DFT results

[GGA-PBEsol] Ni2Si (Pnma), randomly placed Si vacancies, 12.0 per 100 lattice sites, or 36% of the Si sites, begun with parallel moments (remark: the lattice partly rebuilt itself on relaxing; not fully relaxed): approximate percentage of the projected density of states at E_F on Si atoms = 3 %, approximate percentage of the projected density of states at E_F on Ni atoms = 97 %
[r²SCAN with HSE06 band edges] α-trisilicon tetranitride (P31c, trigonal), titanium substitutional on silicon, 6c Wyckoff site, 4 N neighbors, mean distance 1.74 Å (remark: less sure for a partly filled d or f shell; a charge may not be stable; an unsure finite-size correction; may be too deep; the carriers may be the host's own; the host's gap may be too narrow; this method missed its lab check): (3-/2-) CTL above the VBM = 6.09 eV, (3-/2-) CTL below the CBM = 0.04 eV
[ωB97M-V//r²SCAN+rVV10] α-cristobalite SiO2(101) with 4.9 single Si-OH groups per nm², reaction O-H* + Co(acac)2 → O-Co(acac)* + Hacac (first ligand exchange), A = 1.63 nm² per surface cell (remark: not checked against measurements; a structure isn't fully relaxed): adsorption energy of the reactant before it reacts (negative values mean binding) = -1.47 eV, E(separated products) − E(separated reactants) = 0.17 eV, overall reaction energy at the best site found, separated reactants to separated products = -0.12 eV, energy of reaction from isolated reactants to adsorbed products, before any product desorbs = -1.01 eV
[BEEF-vdW on rescaled rev-vdW-DF2 geometries] substitutional Zr at the Ti site 5.1 Å below the Si/Ti-terminated TiSi(210) surface, axes b < c < a (remark: the same calculation in rev-vdW-DF2 missed its lab check on pure metals): E_f(Zr_Ti) with respect to solid Zr and Ti = -0.03 eV